DFT results

N2 adsorbed on Si-terminated NbSi2(10-12) / rev-vdW-DF2 / shortest bond from adsorbate N to surface Nb 2.21 Å / N-N bond length within the adsorbate 1.12 Å
Si(110) covered with hydrogen except at the reacting site, band of the Si-N stretch of NH2 bonded to Si (mixed with the motion of the slab's own bonds; one mode per cell) at the reacting site after the step NH3(g) → NH2* + H* (at two bonded surface atoms (bare Si and bare Si)), computational cell 1.3 nm² in area / GGA-PBEsol (remark: not checked against measurements; the product may have lower forms) / infrared intensity (per cell, field normal to the surface) 6.5 km/mol
CCHC(C)O* dissociation into CHC* and CCO* on Ru(101̄1) / harmonic transition-state theory on rev-vdW-DF2 (remark: this method missed its lab check on barriers) / log10 of the forward rate constant in s⁻¹ (200 °C) 6.0 / log10 of the forward rate constant in s⁻¹ (300 °C) 7.4 / log10 of the forward rate constant in s⁻¹ (400 °C) 8.3 / log10 of the backward rate constant in s⁻¹ (300 °C, per site at unit coverages) 2.7
the aqueous cleavage of the Si-N bond of Si(NH2)3-NHSi(NH2)3 (a cluster model of silicon nitride) by H3PO4, 3 further explicit waters, etchant at 1 mol/L, associative path / ωB97M-V/SMD//B3LYP-D4 (remark: this method missed its lab check) / electronic energy of the reactant complex relative to the separated reactants -104.1 kJ/mol / electronic energy of the first transition state relative to the separated reactants (Si-O forms) -90.6 kJ/mol / electronic energy of the first intermediate relative to the separated reactants (adduct) -160.2 kJ/mol / electronic energy of the second transition state relative to the separated reactants (H transfer) -113.2 kJ/mol / electronic energy of the second intermediate relative to the separated reactants (adduct) -147.1 kJ/mol / electronic energy of the third transition state relative to the separated reactants (Si-N breaks) -126.5 kJ/mol
a 6-atom Ir cluster on Mo(110), unreacted with the surface / RPBE (remark: the same calculation in r2SCAN+rVV10 missed its lab check) / energy of the heaped or upright form less the flat-lying form 2.79 eV
amorphous HfO₂ surface with an OH density of 6.7 nm⁻², reaction O-H* + MoCl5 → O-MoCl4* + HCl at a full inhibitor layer of acetic acid (bound by AcOH + OH* → C2H3O2* + H2O; 6.7 per nm²), less one molecule per cell,, in-plane cell area 1.19 nm², pressure of the gas 10 Pa / transition-state theory on HSE06-D3(BJ)//r2SCAN+rVV10 (remark: not checked against measurements; a surface atom is drawn up, over an unknown barrier; from a constrained structure, not a true saddle; one patch of a glass that a learned potential made; other bonds change too; with estimated vibrations) / log10 of the net rate per site in s⁻¹, ignoring competing reactions (250 °C) -17.4 / log10 of the net rate per site in s⁻¹, ignoring competing reactions (400 °C) -13.9 / log10 of the net rate per site in s⁻¹, ignoring competing reactions (550 °C) -11.8
beta-Ga₂O₃ (space group C2/m, No. 12), complex formed by a C-for-O substitution and a F-for-O substitution, defect charge 0, S = 1/2, O positions (3 × Ga, d_avg = 1.91 Å) and (3 × Ga, d_avg = 1.87 Å), ~C1 point symmetry / HSE (remark: this charge is never the stable one) / net spin on all the C atoms 0.81 electrons / net spin on all the F atoms 0.01 electrons / net spin on all the Ga atoms 0.03 electrons / net spin on all the O atoms 0.15 electrons
polar orthorhombic HfO₂ (S.G. 29, Pca21), 1.56% O site vacancies, uncompensated, (001) thin film biaxially strained by +2%, Hf₃₂O₆₃ simulation cell, single-domain state, x_1 along the long axis, x_3 along P measured from fluorite / GGA-PBEsol (remark: not checked against measurements) / elastic constant C11 283 GPa / elastic constant C22 366 GPa / elastic constant C33 339 GPa / elastic constant C23 108 GPa / elastic constant C13 80 GPa / elastic constant C12 92 GPa
H atom transfer from adsorbed CH₂NCH to the Si-terminated CoSi₂(111) surface, leaving CHNCH* / rev-vdW-DF2 (remark: this method missed its lab check) / activation barrier from the adsorbed reactant 0.50 eV
the gas-phase dissociation Rh(MeCp)(cod) → Rh(cod) + MeCp, cod: 1,5-cyclooctadiene / ωB97M-V//ωB97X-D3(BJ) (remark: not checked against measurements) / bond dissociation energy at 0 K 3.91 eV
polar orthorhombic (Pca21) HfO2 with Gd on 12.5% of the cation sites, Ti on 6.25% of the cation sites and compensating vacancies on 3.12% of the O sites, stress-free, one quasi-random Hf26Gd4Ti2O62 cell / r2SCAN+rVV10 (remark: the polar phase is strongly distorted) / mean static permittivity (at fixed strain) 23.2 / static permittivity along the long axis a (at fixed strain) 20.1 / static permittivity along b (at fixed strain) 24.1 / static permittivity along the polar axis c (at fixed strain) 25.3
amorphous Si₃N₄ surface with 4.3 NH₂ nm⁻² and 4.3 NH nm⁻², tricarbonyl(trimethylenemethane)ruthenium adsorbed on a full inhibitor layer of trichloro(propyl)silane (bound by Si(nPr)Cl3 + H* → SiC3H7Cl2* + HCl; 2.6 per nm²), 1.16 nm² of surface per supercell / ωB97M-V//r2SCAN+rVV10 (remark: not checked against measurements; one patch of a glass that a learned potential made; the slab has a lower form) / molecular adsorption energy (negative if bound) -0.69 eV
removal of one hydrogen atom from an isolated AlHCl₂ molecule to leave AlCl₂ / ωB97M-V//ωB97X-D3(BJ) (remark: not checked against measurements) / bond dissociation energy at 0 K 3.62 eV
gallium nitride (GaN) (space group P6₃mc, No. 186), Cu_i at the I1 fault lying in the (0001) plane, in the q = +1 charge state / PBEsol on r2SCAN geometries (remark: not checked against measurements) / segregation energy (on the lowest site in the fault, negative if bound, from the side of the polar fault on which the guest's energy is lower) -0.084 eV
tetragonal (P42/nmc) ZrO2 with Y on 12.5% of the cation sites and compensating vacancies on 3.12% of the O sites, clamped to the polar phase's (111) plane at 0% biaxial strain, in its own lowest orientation, one quasi-random Zr28Y4O62 cell / r2SCAN+rVV10 (remark: the tetragonal cell is distorted, and is tetragonal only on average) / effective coordination number of Y 7.8 / mean bond length of Y 2.341 Å / effective coordination number of Zr 6.7 / mean bond length of Zr 2.154 Å / effective coordination number of O 3.5 / mean bond length of O 2.173 Å
Al on free-standing pristine 1L 1H-MoS₂ under +2% biaxial strain (tensile), adsorbed state, 81-atom supercell of the sheet / HSE06+rVV10 on r2SCAN+rVV10 geometries (remark: the spin state depends on the k-mesh) / highest filled level relative to the vacuum (on the atom's side) -4.74 eV / lowest empty level relative to the vacuum (on the atom's side) -4.43 eV